DFT results

the tantalum boride Ta8B11 (Imm2, #44) was studied in r2SCAN, where its resistivity times mean free path along worst axis equals 18.6 ×10⁻¹⁶ Ω m². CeFe2Si2 (I4/mmm) was studied in r2SCAN, where its resistivity times mean free path along worst axis equals 35.3 ×10⁻¹⁶ Ω m² and its spin polarisation of current equals 26 %. Sc4SbTe3 (I4/mmm, #139) was studied in r²SCAN+rVV10, where its resistivity times mean free path along worst axis equals 31.9 ×10⁻¹⁶ Ω m². Within r2SCAN, intermetallic VCr2 (Cmcm, #63) is found to have a resistivity times mean free path along worst axis of 22.2 ×10⁻¹⁶ Ω m². Within r2SCAN, intermetallic Ca3YIn4 (P4/mmm, #123) is found to have a resistivity times mean free path along worst axis of 16.8 ×10⁻¹⁶ Ω m². intermetallic Mn2FeAl (P4mm, #99) was studied in r2SCAN, where its resistivity times mean free path along worst axis equals 19.1 ×10⁻¹⁶ Ω m² and its spin polarisation of current equals 44 %. Within r2SCAN, the hafnium niobium boride HfNb8B12 (Immm, #71) is found to have a resistivity times mean free path along worst axis of 20.4 ×10⁻¹⁶ Ω m². ordered Rb0.5Na0.5Hg2 (P6/mmm, #191) was studied in r2SCAN, where its resistivity times mean free path along worst axis equals 26.3 ×10⁻¹⁶ Ω m². intermetallic Ta3MoCr8 (P3m1, #156) was studied in r2SCAN, where its resistivity times mean free path along worst axis equals 14.2 ×10⁻¹⁶ Ω m². Within r2SCAN, the iron nickel rhodium nitride FeNi2RhN (P4/mmm, #123) is found to have a resistivity times mean free path along worst axis of 9.56 ×10⁻¹⁶ Ω m² and a spin polarisation of current of 6 %. intermetallic La8Rh2IrPt (P2/m, #10) was studied in r2SCAN, where its resistivity times mean free path along worst axis equals 35.7 ×10⁻¹⁶ Ω m². Zn5Ga2Al2 (Imma) was studied in r2SCAN, where its resistivity times mean free path along worst axis equals 11.7 ×10⁻¹⁶ Ω m².